PBEsol predicts that Hf2CrN3 (Immm) has a total magnetic moment per atom of 0.36 μB per atom.

r2SCAN predicts that neutral xenon in an interstitial position in trigonal Au2NiSb6 (P-31m) (27-atom cell, from the pure elements) has an energy of formation of 3.67 eV.

r²SCAN+D3(BJ)-ATM predicts that monoclinic In3Pd2Sr2 (C2/m) has a V/N of 24.8 Å3/atom.

PBEsol gives Zn substituting for Al (8-fold site) in BaGa4Al3 (P4/mmm) (16.7% Zn) (remark: doubtful: the k-mesh, or the interpolation on it, may be too coarse) a N(E) within ~0.4 eV of E_F of 0.254 states/eV per atom.

r²SCAN-L gives a tin atom occupying an antimony lattice site (site 3 of 3) in triclinic Al8As5Sb3 (P1) (1 in 6) (remark: doubtful) a calculated widest gap in the density of states around E_F of 0.657 eV.

HISS gives a neutral scandium-on-aluminum antisite defect (6-fold site) in trigonal Al5NiSc3 (P31m) (27-atom cell) a N(E) within ~0.4 eV of E_F of 0.297 states/eV per atom.

LDA gives monoclinic Fe2SiGe (P21) a N(E) within ~0.4 eV of E_F of 0.814 states/eV per atom, an electron spin polarization in an energy window around E_F of -47.99 % and a largest local magnetic moment (spin contribution) of 1.193 μ_B.

r²SCAN+rVV10 predicts that a nitrogen atom occupying a sulfur lattice site (site 2 of 4) in triclinic MnSb2S4 (P-1) (1 in 16) (remark: not the ground state; doubtful: the cells may differ in a second way, such as a distortion that only some of them made, so their differences needn't come from the stated change) has a substitution energy E_sub of 1.94 eV.

HSEsol+SOC gives monoclinic Ag5F3Br2(100) (C2/m) (20.6 Å film) a calculated E_g of 0.98 eV.

HSE06 gives the (110) surface of RuIrO4 (I41md) (6.7 Å film) (remark: doubtful: it includes the strain energy of another functional's geometry) a surface energy of 2.18 J m-2.

r²SCAN+D3(BJ) gives monoclinic MoZrS2Te2 (Cm) a calculated E_g of 0.00 eV.

vdW-DF-cx predicts that a neutral niobium vacancy in monoclinic Nb2NiS6 (C2/m) (27-atom cell, from the pure elements) (remark: doubtful: it includes the strain energy of another functional's geometry) has an energy of formation of 6.58 eV.

MACE-MPA-0 (machine-learned potential) gives orthorhombic NbW2TiO8 (Imm2) (remark: doubtful: it relaxed to a cell whose proportions differ from the given one's by over 8%; without LO-TO splitting) a highest phonon wavenumber at q = 0 (without LO–TO splitting) of 552 cm-1.

r2SCAN gives monoclinic Hg2CdTe3(010) (Cc) (20.7 Å film) an electron affinity χ of 4.56 eV.

rVV10 predicts that monoclinic GeSe (C2/m) has a lattice parameter a of 6.686 Å, a unit cell dimension b of 3.864 Å, a cell length c of 8.126 Å, a calculated density of 4.991 g/cm³, an average nearest-neighbor distance of 2.609 Å and an average distance between Ge and its 3 nearest neighbours of 2.610 Å. Experiment gives GeSe (Pnma) a density of 5.6 g/cm³.

MACE-MPA-0 (machine-learned potential) gives a neutral aluminum self-interstitial in tetragonal AlIn3P4 (I-42m) (32-atom cell, from the pure elements) an energy of formation of 1.75 eV.

r2SCAN gives neutral hydrogen in an interstitial position in cubic Cu4RhTa (F-43m) (24-atom cell, from the pure elements) an energy of formation of 0.37 eV.

PET-MAD-S 1.6 (machine-learned potential) predicts that a carbon atom occupying a phosphorus lattice site (site 2 of 2) in triclinic Al3NPAs (P1) (1 in 8) has a substitution energy E_sub of 1.42 eV.

PET-MAD-S 1.6 (machine-learned potential) predicts that La2RuSi (R3m) has an enthalpy of formation of -0.57 eV per atom.

LDA gives tetragonal Pb5Se4Te(001) (I4/mmm) (15.4 Å film) a calculated E_g of 0.35 eV.

PET-OMat-S (machine-learned potential) gives orthorhombic Sn3GaCo2 (Fmm2) a K_0 of 104 GPa.

SevenNet-l3i5 (machine-learned potential) gives monoclinic Pb2RuSrO6 (P21/c) an enthalpy of formation of -1.38 eV per atom.

HSE06 predicts that an arsenic atom occupying a nickel lattice site in tetragonal NiPdGe (P4/nmm) (1 in 8) has a substitution energy E_sub of 3.48 eV.

r²SCAN+rVV10 gives a neutral Si vacancy in Co3NiSiGe (Pmn21) (24-atom cell, from the pure elements) an energy of formation of 2.68 eV.